Calculated properties

Calculations on C$_{24}$H$_{24}$FeN$_{6}$O$_{2}$Se$_{2}$ in #2 with r2SCAN+rVV10 yield a carbon 2p occupation number per atom of 2.5, a DOS-weighted average of E − E$_{VBM}$ over occupied C 2p states of -6.68 eV, an oxygen 2p occupation number per atom of 4.6, a DOS-weighted average of E − E$_{VBM}$ over occupied O 2p states of -6.13 eV, a selenium 4p occupation number per atom of 4.3 and a DOS-weighted average of E − E$_{VBM}$ over occupied Se 4p states of -3.07 eV.

Calculations on Sr$_{2}$Rh$_{2}$O$_{7}$ in #227 with r2SCAN meta-GGA yield a magnetisation μ$_{0M}$ of 0.33 T and a DOS spin polarization at E$_{F}$ of -100 %.

Calculations on Zr4Mn4Si7 in I4/mmm with r2SCAN meta-GGA yield a slope of ln(magnetic moment) vs. ln(volume) of 2.38 and a K of 145 GPa.

With r2SCAN meta-GGA, we obtain for CaLa$_{2}$NiPt$_{8}$ in #166 a principal EFG component V$_{zz}$ at the Ca site of 4.36 ×10²¹ V/m², an EFG asymmetry parameter η at the Ca site of 0.00, a magnitude of e²qQ/h at the Ca site of 4.30 MHz, a max. NQR freq. (Ca) of 0.921 MHz, a principal EFG component V$_{zz}$ at the Ni site of -1.40 ×10²¹ V/m² and an EFG asymmetry parameter η at the Ni site of 0.00.

With r2SCAN meta-GGA, we obtain for LaVSi in #129 a partial DOS of La 5d states at E$_{F}$ per eV and La atom of 0.67, a partial DOS of La 4f states at E$_{F}$ per eV and La atom of 0.063, a partial DOS of V 3d states at E$_{F}$ per eV and V atom of 0.89 and a partial DOS of Si 3p states at E$_{F}$ per eV and Si atom of 0.11.

Calculations on Cs$_{4}$CdP$_{2}$ in #166 with r2SCAN+rVV10 yield a cesium 5p occupation number per atom of 6.0, a DOS-weighted average of E − E$_{VBM}$ over occupied Cs 5p states of -9.56 eV, a cadmium 4d occupation number per atom of 9.9, a DOS-weighted average of E − E$_{VBM}$ over occupied Cd 4d states of -8.55 eV, a phosphorus 3p occupation number per atom of 4.7 and a DOS-weighted average of E − E$_{VBM}$ over occupied P 3p states of -0.81 eV.

Calculations on Ba$_{3}$Ge$_{2}$Bi$_{2}$ in #71 with r2SCAN+rVV10 yield a barium 5p occupation number per atom of 6.0, a centroid of the occupied Ba 5p PDOS (E$_{F}$ = 0) of -14.17 eV, a germanium 4s occupation number per atom of 1.7, a centroid of the occupied Ge 4s PDOS (E$_{F}$ = 0) of -7.90 eV, a germanium 4p occupation number per atom of 3.1 and a centroid of the occupied Ge 4p PDOS (E$_{F}$ = 0) of -2.43 eV.

Calculations on C$_{10}$H$_{7}$F$_{3}$O$_{3}$ in #2 with r2SCAN+rVV10 yield a DOS effective mass m$_{d}$* of the conduction band of 5.9 m_e, a conduction-band effective DOS at room temperature of 3.6e+20 per cm³, an energy separation to the next conduction band of 0.18 eV, a hole eff. mass of 9.2 m_e, a DOS effective mass m*$_{DOS}$ (holes) of 12 m_e and an effective density of states in the valence band at room temperature of 1e+21 per cm³.

With r2SCAN meta-GGA, we obtain for Lu$_{2}$Pd$_{2}$O$_{7}$ in #227 an atomic volume of 11.5 Å^3/atom.

With r2SCAN+rVV10, we obtain for CuP$_{4}$Se$_{3}$I in #64 a DOS effective mass m$_{d}$* of the conduction band of 1.5 m_e, a conduction-band effective DOS at room temperature of 4.7e+19 per cm³, an energy separation to the next conduction band of 0.31 eV, a hole eff. mass of 1.3 m_e, a DOS effective mass m*$_{DOS}$ (holes) of 1.3 m_e and an effective density of states in the valence band at room temperature of 3.9e+19 per cm³.

With r2SCAN+rVV10, we obtain for C$_{13}$H$_{12}$O$_{4}$ in #4 a formation energy of -0.26 eV per atom.

Calculations on Y$_{6}$Si$_{2}$Bi in #71 with r2SCAN meta-GGA yield a density of states at the Fermi level of 0.57 per eV per atom.